{"formula": "amorphous In-Zn oxide (In:Zn = 1:5)", "case": "O atom (of a hydroxyl; neighbours Zn at 2.04 Å (which has 4 O), Zn at 2.13 Å (4 O), Zn at 2.17 Å (5 O); H at 0.975 Å; 0.97 Å from the defect) at interstitial H (charge +1; as a hydroxyl; nearest metals Zn at 2.4 Å, Zn at 2.4 Å, Zn at 2.5 Å, Zn at 2.8 Å and Zn at 2.8 Å)", "xc": "r2SCAN ΔSCF", "remark": "a learned potential made the glass; without the cell's charged background, about 0.2 eV higher per unit of positive charge", "O 1s core-level binding energy shift relative to the O average in the defect-free film [eV]": 1.64}
{"formula": "Zn_Si substitutional defect near the amorphous SiO2–amorphous InGaZnO4 interface, model 2", "case": "1.9 Å into the amorphous SiO2 from interface 2, at a site bonded to 4 O, Fermi level at the VBM of amorphous InGaZnO4, against hcp Zn and Si", "xc": "HISS", "remark": "one site in one model; includes a wider rearrangement of the stack; a hybrid's energy for a metal is a doubtful reference; not checked against measurements", "defect formation energy E_f for q = 0 [eV]": 7.69, "defect formation energy E_f for q = -1 [eV]": 10.19}
{"formula": "β-Si3N4(0001) covered with NH2 (6.0 nm⁻²) and NH (6.0 nm⁻²)", "case": "band of the antisymmetric Si-N stretch of NH bonded to two Si (one mode per cell) at the reacting site after the step Mo(CO)6 → Mo(CO)5* + CO, supercell cross-section 1.5 nm²", "xc": "r2SCAN+rVV10", "remark": "the product may have lower forms", "mean length of the bonds involved in the stretch [Å]": 1.709, "Cartesian force constant of the bonded pair projected onto the bond axis [eV/Å²]": 20.4}
{"formula": "amorphous Ta3N5", "case": "one Ar atom, at one cell's lowest site, centred 0.55 Å from the nearest atom of the undisturbed glass, closest contact Ar to N 2.60 Å", "xc": "r2SCAN+rVV10", "remark": "not checked against measurements; a learned potential made the glass; bonds of the glass change; counted from a lower form of the glass", "dissolution energy (referenced to the free gas, negative if favorable) [eV]": 1.53, "ZPE correction to the solution energy [eV]": 0.04}
{"formula": "amorphous In-Zn oxide (In:Zn = 5:1)", "case": "In atom (bonded to 5 O; 3.81 Å from the defect) at an O vacancy with one H 2.3 Å away (charge -1; as H on metal; the missing O was bonded to 1 In and 2 Zn; the metals nearest to the vacant site are Zn at 1.5 Å, Zn at 1.6 Å, In at 1.8 Å, In at 3.0 Å and In at 3.7 Å)", "xc": "HSE06 on r2SCAN geometries", "remark": "such values missed their lab check, which had only other elements; a learned potential made the glass; it may ionize in a larger cell; metals trap two of the electrons, and in HSE06 such forms are almost never as stable as charge +1", "¹¹⁵In quadrupolar coupling constant C_Q [MHz]": 148}
{"formula": "germanium telluride", "sg": "R3m, rhombohedral", "case": "cleavage along the (0001) plane, polar rhombohedral structure, cut between atomic planes 2.24 Å apart, with Ge outermost on one side and Te on the other", "xc": "r2SCAN", "remark": "not checked against measurements", "critical cleavage stress σc for rigid separation [GPa]": 2.63, "opening δ at σ_max [Å]": 0.6}
{"formula": "vanadium aluminum carbide", "sg": "P63/mmc, hexagonal", "case": "sodium diffusing by the vacancy mechanism, Al-site substitutional–vacancy pair, vacancy also on the Al site", "xc": "optB86b-vdW on r2SCAN geometries", "remark": "not checked against measurements; activation energies built on it missed their lab check", "in-plane migration barrier, (001) plane [eV]": 0.79, "maximum saddle-point energy of the dopant-moving jumps, with the lowest dopant–vacancy pair as zero [eV]": 0.48}
{"formula": "layered hexagonal (held flat) AlN with Y on 33.3% of the cation sites", "case": "clamped to the wurtzite phase's (0001) plane at -3% biaxial strain, one quasi-random Al32Y16N48 cell", "xc": "HSE06 on r2SCAN+rVV10 geometries", "remark": "not checked against measurements", "valence band maximum relative to that of the wurtzite film, aligned at the anions [eV]": 0.61, "bottom of the conduction band relative to that in the wurtzite film after aligning at the anion sites [eV]": -0.81}
{"formula": "H interstitial near the Si(001) interface with HfSiO4", "case": "Δz = 3.7 Å into Si from interface 1 (top (001) face, Si against HfSiO4), 2 Si bonded in the +1 state, 1 Si in the -1 state", "xc": "HSE06", "remark": "one site in one model; its depth differs with its charge; this method missed its lab check", "U_eff (q = 0) [eV]": -0.72}
{"formula": "gas-phase oxidative addition Ir(C2H4)Cp + Cl2 → Ir(C2H4)CpCl2", "xc": "PBE0-D3(BJ)//ωB97X-D3(BJ)", "remark": "the same calculation in ωB97M-V missed its lab check on transition metals' reaction enthalpies", "ΔHr(T = 298 K) [kJ mol⁻¹]": -357.4}
{"formula": "dissociation of adsorbed CHCHN into C2H2* and N* on Al-terminated Ni2Al3(10-11)", "xc": "RPBE//rev-vdW-DF2", "remark": "the surface itself rearranges; a much lower path may exist", "reaction barrier measured from the adsorbed reactant [eV]": 1.26}
{"formula": "hydroxylated (101) face of α-cristobalite SiO2 with 4.9 OH nm⁻² present as single silanols", "case": "band of the bend of OH bonded to Si (mixed with the Si-O stretch of OH bonded to Si; motion of the slab's own bonds; the lower in wavenumber of 2 such; 2 modes per cell) at the reacting site before the step O-HfCl3* + Me2NNH2 → O-HfCl2(NHNMe2)* + HCl (earlier: HfCl4 binds at O-H and loses Cl as HCl), supercell cross-section 1.6 nm²", "xc": "r2SCAN+rVV10", "remark": "such values missed their lab check in r2SCAN+rVV10; less sure, as it couples to atoms that were held", "position of the band's lowest-lying mode in the harmonic approximation [1/cm]": 858, "harmonic wavenumber of the highest mode in the band [1/cm]": 869, "harmonic wavenumber ν̃ probed by a surface-normal electric field [1/cm]": 868, "harmonic wavenumber for an electric field parallel to the surface [1/cm]": 860}